Simulation summary

## Cs3Sn2PbBr9 in P-3m1
r2SCAN meta-GGA results
electron effective mass m*: 0.17 m_e

## Cd5MgSSe2Te3 in Cm, no. 8
DFT (PBE) results
average volume per atom: 31.9 Å³/atom

## TaZr2C2N in I4/mmm, no. 139, zirconium-site tin (SnZr), site fraction 1/10
PET-OMat-S (machine-learned potential) results
substitution energy E_sub: 5.78 eV

## AlIn2P3 in P-3m1, no. 164, neutral indium vacancy (VIn), 24-atom host supercell
DFT (PBEsol) results
density of states within about 0.4 eV of the Fermi energy: 0.521 states/eV per atom

## MoTiGeSi3 in C2, no. 5, (100) facet, d_slab = 8.3 Å
PET-OMat-S (machine-learned potential) results
surface energy: 1.70 J/m^2

## NbTiHfN3 in Imm2, no. 44, (010) facet, d_slab = 4.4 Å
DFT (PBE) results
vacuum work function: 2.78 eV

## MgZnO2 in Pmn21, (100) surface, 4.9 Å film
DFT (PBEsol) results
calculated band-gap energy: 2.23 eV
experiment: Mg0.5Zn0.5O (alloy): band gap 4.5 eV (film)

## Al4TeSe2S in P3m1, no. 156, neutral sulfur vacancy (VS), 32-atom supercell, referenced to the pure elements
SevenNet-l3i5+D3(BJ) (machine-learned potential) results
E_f: 3.70 eV